Calculations on Ca$_3$HfZr$_2$N$_6$ (C2/m, no. 12) with hybrid DFT (HSE06) yield a minimum interatomic distance of 2.236 Å.

Calculations on Fe3Pt4Ni2 (C2/m) with DFT (r2SCAN) yield a minimum interatomic distance of 2.551 Å.

With hybrid DFT (HSE06), we obtain for Pb3SSeTe (P21/m) a minimum interatomic distance of 2.655 Å.

With hybrid DFT (HSE06), we obtain for GaAlNSb (Cc, no. 9) a minimum interatomic distance of 1.932 Å.

Calculations on TaIrO$_4$ (C2/m, no. 12) with hybrid DFT (HSE06) yield a minimum interatomic distance of 1.781 Å.

Calculations on ordered Sc$_2$S$_{0.5}$Te$_{2.5}$ (C2/m, no. 12) with DFT (r2SCAN) yield a minimum interatomic distance of 2.776 Å.

With DFT (r2SCAN), we obtain for Mg$_3$La$_2$Pd$_2$ (C2/m, no. 12) a minimum interatomic distance of 2.791 Å.

With DFT (r2SCAN), we obtain for Mg$_2$Pd$_2$Ga$_3$ (C2/m, no. 12) a minimum interatomic distance of 2.517 Å.

Calculations on GaAl$_2$AsSb$_2$ (Cm, no. 8) with hybrid DFT (HSE06) yield a minimum interatomic distance of 2.467 Å.

With hybrid DFT (HSE06), we obtain for GaAlTe3 (Cc) a minimum interatomic distance of 2.551 Å.

Calculations on La$_4$CSe$_3$ (P2/c, no. 13) with DFT (r2SCAN) yield a minimum interatomic distance of 2.649 Å.

With DFT (r2SCAN), we obtain for Cd4HgO5 (C2/m) a minimum interatomic distance of 2.330 Å.

Calculations on a (10$\bar{1}$1)-oriented surface of Mn$_3$Sn$_2$ (R$\bar{3}$m, no. 166) (slab thickness = 17.8 Å) with DFT (PBEsol) (remark: not the ground state; doubtful: the cells may be in different spin or electronic states, so their differences needn't come from the stated change) yield a minimum interatomic distance of 2.242 Å.

With DFT (PBEsol), we obtain for FePd$_3$Au (C2/c, no. 15) a minimum interatomic distance of 2.695 Å.

With hybrid DFT (HSE06), we obtain for K2HgCl4 (C2/m) a minimum interatomic distance of 2.419 Å.

Calculations on Ba3Pd3Cu (C2/m) with DFT (r2SCAN) yield a minimum interatomic distance of 2.543 Å.

Calculations on RhCo$_4$Pt$_3$ (C2/m, no. 12) with DFT (r2SCAN) yield a minimum interatomic distance of 2.401 Å.

With DFT (PBEsol), we obtain for a (100)-oriented surface of CaFeIrP$_2$ (I$\bar{4}$m2, no. 119) (slab thickness = 3.9 Å) (remark: doubtful: the cells may differ in a second way, such as a distortion that only some of them made, so their differences needn't come from the stated change) a minimum interatomic distance of 2.250 Å.

With DFT (r2SCAN), we obtain for Ti$_3$Te$_4$ (C2/m, no. 12) a minimum interatomic distance of 2.706 Å.

Calculations on NbPd (C2/m, no. 12) with DFT (r2SCAN) yield a minimum interatomic distance of 2.694 Å.

Calculations on Ag2B2SSe3 (C2) with hybrid DFT (HSE06) yield a minimum interatomic distance of 1.921 Å.

With DFT (PBEsol), we obtain for In2Ga2S3Se3 (C2) a minimum interatomic distance of 2.381 Å.

Calculations on LaPdCuSn$_2$ (P2$_1$/m, no. 11) with DFT (r2SCAN) yield a minimum interatomic distance of 2.597 Å.

Calculations on ScHfAu$_4$ (C2/m, no. 12) with DFT (r2SCAN) yield a minimum interatomic distance of 2.878 Å.

Calculations on Co$_2$Ni$_8$Zn (C2/m, no. 12) with DFT (r2SCAN) yield a minimum interatomic distance of 2.428 Å.

With DFT (r2SCAN), we obtain for Hg$_2$As$_3$Br (C2/c, no. 15) a minimum interatomic distance of 2.438 Å.

Calculations on Cu2CdGeSSe3 (Cm, No. 8) with hybrid DFT (HSE06) yield a minimum interatomic distance of 2.261 Å.

Calculations on B$_4$NP$_2$As (Cm, no. 8) with DFT (r2SCAN) yield a minimum interatomic distance of 1.561 Å.

With DFT (r2SCAN), we obtain for Bi$_3$Te$_2$Se$_2$ (C2/m, no. 12) a minimum interatomic distance of 2.929 Å.

With DFT (PBEsol), we obtain for AuAgSn$_2$ (P2$_1$/m, no. 11) a minimum interatomic distance of 2.847 Å.

With hybrid DFT (HSE06), we obtain for a (100)-oriented surface of LiAuS$_2$ (C2/m, no. 12) (slab thickness = 10.1 Å) (remark: doubtful: two programs disagree under PBEsol) a minimum interatomic distance of 2.350 Å.

With DFT (r2SCAN), we obtain for Sc$_6$As$_2$S (C2/m, no. 12) a minimum interatomic distance of 2.501 Å.